Formula  Symmetry  Case  Functional  Result
Sc3Ga3Al2N8  P-4  neutral Al vacancy (site 1 of 2), 32-atom cell  HISS  theoretical energy gap between occupied and unoccupied states 0.000 eV; net spin magnetization integrated over the cell 1 Bohr magnetons; maximum local spin moment 0.186 Bohr magnetons
tetragonal strontium arsenide Sr2As  I4/mmm, no. 139  neutral As self-interstitial (As_i), 30-atom host supercell  r²SCAN  theoretical energy gap between occupied and unoccupied states 0.000 eV
fergusonite lanthanum niobate  C2/c, no. 15  substitutional Ga on the Nb site (Ga_Nb), 1 out of 4  DD-RSH-CAM  theoretical energy gap between occupied and unoccupied states 3.807 eV; net spin magnetization integrated over the cell 2 Bohr magnetons; maximum local spin moment 0.833 Bohr magnetons
Co2GeSi  R3  Sb substituting for Ge (site 2 of 2), 1 in 8  HSE06  theoretical energy gap between occupied and unoccupied states 0.000 eV
trigonal Al3B5P5As3  P3m1, no. 156  -  r2SCAN+D4  theoretical energy gap between occupied and unoccupied states 0.000 eV
monoclinic SnGe6Se3Te4  Cm, no. 8  neutral Se monovacancy (V_Se) (site 1 of 3), 42-atom host supercell  OFR2  theoretical energy gap between occupied and unoccupied states 0.000 eV
GaB2P3  P3m1  -  r²SCAN  theoretical energy gap between occupied and unoccupied states 0.062 eV
Bi3SbS3Te3  Cm  neutral Cu interstitial, 30-atom cell  HSE06+D3(BJ)  theoretical energy gap between occupied and unoccupied states 0.000 eV